According to r2SCAN, from the optical spectrum, CaHg2 (P6/mmm) has a ħω_p (Drude) of 5.24 eV.
At the r2SCAN+rVV10, from the optical spectrum level, cubic ZrCu2Zn (Fm-3m) shows a ħω_p (Drude) of 4.50 eV.
According to r2SCAN+rVV10, from the optical spectrum, orthorhombic KAc2SbTe5 (Pmm2) has a ħω_p (Drude) of 5.15 eV.
At the r2SCAN+rVV10, from the optical spectrum level, tetragonal Li2HgIn2 (I4/mmm) shows a ħω_p (Drude) of 7.06 eV.
According to r2SCAN, from the optical spectrum, orthorhombic CaRhSi (Pnma) has a ħω_p (Drude) of 3.47 eV.
At the r2SCAN, from the optical spectrum level, hexagonal Nb3GaB5 (P-62m) shows a ħω_p (Drude) of 5.40 eV.
According to r2SCAN, from the optical spectrum, hexagonal LiPtSb (P63mc) has a ħω_p (Drude) of 6.01 eV.
At the PBEsol, from the optical spectrum level, hexagonal BaMo2N4 (P6322) (wavelength: 555, thickness: 200) shows a ħω_p (Drude) of 1.91 eV.